Computed values

When rhombohedral Al1 Co3 Ti2 (R-3m, No. 166) (in the Sc2Co3Al lattice) is calculated with PET-OMat-S (machine-learned potential) (remark: without LO-TO splitting), the top optical phonon is 436 cm⁻¹.

When CaPtLi2 (P4/mmm) is calculated with optPBE-vdW (remark: without LO-TO splitting), the top optical phonon is 386 cm⁻¹.

We ran PBEsol on cubic Cr1 W3 (Fm-3m, No. 225) (remark: without LO-TO splitting) and found that its top optical phonon is 253 cm⁻¹.

When cubic Ir3 Nb1 (Pm-3m, No. 221) ((001) in-plane biaxial strain of +2.25%) is calculated with PBEsol (remark: without LO-TO splitting), the top optical phonon is 164 cm⁻¹.

We ran PET-OMAD-S (machine-learned potential) on BaPbSSe (R3m) (remark: without LO-TO splitting) and found that its top optical phonon is 188 cm⁻¹.

We ran r²SCAN on tetragonal Ge2 W1 (I4/mmm, No. 139) ((001) in-plane biaxial strain of +2%) (remark: without LO-TO splitting) and found that its top optical phonon is 271 cm⁻¹.

When Zn3In (I4/mmm) (on the lattice of Pd3In) is calculated with r²SCAN (remark: without LO-TO splitting), the top optical phonon is 184 cm⁻¹.

When rhombohedral Mo4 Nb2 Ta1 (R3m, No. 160) is calculated with SevenNet-l3i5 (machine-learned potential) (remark: without LO-TO splitting), the top optical phonon is 233 cm⁻¹.

When monoclinic Al2 Ca6 N1 (C2/m, No. 12) is calculated with MACE-MPA-0 (machine-learned potential) (remark: without LO-TO splitting), the top optical phonon is 367 cm⁻¹.

We ran r²SCAN on LaLuCu2O2Te2 (P4mm) (remark: without LO-TO splitting) and found that its top optical phonon is 455 cm⁻¹.

When hexagonal Mo1 Ni5 (P-62m, No. 189) is calculated with PET-OMat-S (machine-learned potential) (remark: without LO-TO splitting), the top optical phonon is 287 cm⁻¹.

We ran PBEsol on orthorhombic Hg1 Mg3 S4 (Cmmm, No. 65) (shear strain of +3.6% between the [100] and [010] directions) (remark: without LO-TO splitting) and found that its top optical phonon is 320 cm⁻¹.

When monoclinic Ag2 Ga2 S1 Te3 (C2, No. 5) (P = 1.5 GPa) is calculated with SevenNet-l3i5 (machine-learned potential) (remark: without LO-TO splitting), the top optical phonon is 300 cm⁻¹.

When hexagonal Ru3 Zn1 (P-6m2, No. 187) is calculated with r²SCAN (remark: doubtful: differences from other cells or methods may come from unequal k-meshes, smearings or other settings; without LO-TO splitting), the top optical phonon is 280 cm⁻¹.

When orthorhombic Ag4 In3 La2 Zn1 (Amm2, No. 38) is calculated with PBEsol (remark: without LO-TO splitting), the top optical phonon is 229 cm⁻¹.

We ran PBEsol on Ag2Al2TeSe3 (C2) (remark: without LO-TO splitting) and found that its top optical phonon is 348 cm⁻¹.

When hexagonal Cr1 Ir3 Mn3 V1 (P-6m2, No. 187) (ε_[11-20] = +2%, uniaxial) is calculated with r²SCAN (remark: without LO-TO splitting), the top optical phonon is 277 cm⁻¹.

When rhombohedral Cs1 H2 Li1 (R3m, No. 160) is calculated with HSE06 (remark: without LO-TO splitting), the top optical phonon is 845 cm⁻¹.

We ran EAM (force field) on cubic Ag1 Cu1 Mg1 Zr1 (F-43m, No. 216) (remark: without LO-TO splitting) and found that its top optical phonon is 288 cm⁻¹.

When rhombohedral Cd3 Mg2 Se5 (R-3m, No. 166) (shear strain of +1.8% between the [1-100] and [11-20] directions) is calculated with HSE06 (remark: without LO-TO splitting), the top optical phonon is 300 cm⁻¹.

When CaAlPO (P63mc) is calculated with PET-MAD-S 1.6+D3(BJ) (machine-learned potential) (remark: without LO-TO splitting), the top optical phonon is 812 cm⁻¹.

We ran r²SCAN on trigonal Cl6 Cr1 Cs1 Na1 (P312, No. 149) (remark: without LO-TO splitting) and found that its top optical phonon is 333 cm⁻¹.

We ran r²SCAN on Li2Cu (I4/mmm) (on the lattice of Ag2Cu) (remark: without LO-TO splitting) and found that its top optical phonon is 336 cm⁻¹.

We ran PET-OMat-S (machine-learned potential) on tetragonal Al4 Ga1 N2 P3 (I-4m2, No. 119) ((001) in-plane biaxial strain of +0.8%) (remark: without LO-TO splitting) and found that its top optical phonon is 570 cm⁻¹.